Computed values

Q: What does r2SCAN give for interstitial H next to interstitial O in monoclinic HfO2 [P21/c] (charge -1, atom: Hf with 8 O at 2.05 to 2.30 Å, 2.2 Å from the defect)?
A: The ground-state Bader charge of Hf is 2.65 e and the Bader charge difference Δq of Hf (defective minus pristine crystal) is 0.00 e.

Task: estimate the r2SCAN result for the complex formed by F on the O site and Ga on the Hf site in HfZrO4 [Pc] (polar orthorhombic phase, Hf and Zr in alternate (001) planes, charge 0, on the O site with 2 Hf at 2.04 to 2.13 Å and 1 Zr at 2.17 Å, atom: Hf with 1 F at 2.07 Å and 6 O at 2.09 to 2.23 Å, 2.1 Å from the defect).
Answer: ground-state Bader charge of Hf 2.68 e and Bader charge difference Δq of Hf (defective minus pristine crystal) 0.01 e

Task: estimate the r2SCAN on r2SCAN+rVV10 geometries result for a Hf atom (in C12H14Hf; bonded to 10 C, and to 2 O of the surface) of the adsorbed product of the step O-H* + O-Hf(MeCp)2(OMe)* → (O)2Hf(MeCp)2* + MeOH (earlier: Hf(MeCp)2Me(OMe) binds at O-H and loses Me as CH4) on amorphous SiO2 with a surface OH density of 4.1 nm⁻² (adsorbate coverage of 0.69 per nm²) (remark: one small patch, and a learned potential made the glass; the surface is metastable, as it has a lower form; the product may have lower forms).
Answer: Bader charge on Hf in the ground state 2.35 e, QTAIM charge of Hf in the presence of the core hole, including the hole's charge 2.30 e and screening electrons gained by the adsorbate with the core hole (Bader count, which overstates charge transfer) 0.27

Task: estimate the r2SCAN on r2SCAN+rVV10 geometries result for a Hf atom (bonded to 4 Cl, and to 2 As and Ga of the surface) of intact adsorbed HfCl4 on clean GaAs(110) slab (adsorbate coverage of 0.74 per nm²).
Answer: Bader charge on Hf in the ground state 2.29 e

Q: What does r2SCAN on r2SCAN+rVV10 geometries give for a Hf atom (bonded to 4 N, and to O and Ir of the surface) of intact adsorbed Hf(NMe2)4 on Ir(111) with a quarter monolayer of O adsorbed at fcc hollows in a (2×2) pattern (adsorbate coverage of 0.98 per nm²)?
A: The Bader charge on Hf in the ground state is 2.36 e, the QTAIM charge of Hf in the presence of the core hole, including the hole's charge is 2.28 e and the screening electrons gained by the adsorbate with the core hole (Bader count, which overstates charge transfer) is 0.79.

Task: estimate the r2SCAN on r2SCAN+rVV10 geometries result for a Hf atom (in C12H33HfN4; bonded to 4 N, and to 2 O of the surface) of reacted Hf(NEtMe)4 (turned into C12H33HfN4 (with H from the slab, on O and Zr)) on hydroxylated monoclinic ZrO2(-111) surface (4.5 bridging OH/nm²) (adsorbate coverage of 0.75 per nm²) (remark: other products may be lower).
Answer: Bader charge on Hf in the ground state 2.52 e, QTAIM charge of Hf in the presence of the core hole, including the hole's charge 2.54 e and screening electrons gained by the adsorbate with the core hole (Bader count, which overstates charge transfer) 0.27

Task: estimate the r2SCAN on r2SCAN+rVV10 geometries result for a Hf atom (bonded to 4 Br, and to O of the surface) of intact adsorbed HfBr4 on Si(100)-(2×1) with every dimer capped by one OH and one H, the OH groups aligned on one side of the row (adsorbate coverage of 0.85 per nm²).
Answer: Bader charge on Hf in the ground state 2.25 e

Task: estimate the r2SCAN result for the complex formed by Hf on the In site and Mg on the Zn site in InGaZnO4 [P2/m] (Ga and Zn ordered in rows, charge +1, on the In site with 6 O at 2.17 to 2.23 Å, atom: Hf with 7 O at 2.07 to 2.33 Å, part of the defect).
Answer: ground-state Bader charge of Hf 2.66 e